Calculated properties

## LaZr2Si4 (space group Immm)
r²SCAN results
permittivity at 633 nm (ε1): -3.4
permittivity at 633 nm (ε2): 24

## Ca2Ni3PdSb4 (space group P-4m2)
r²SCAN results
permittivity at 633 nm (ε1): -3.7
permittivity at 633 nm (ε2): 9.0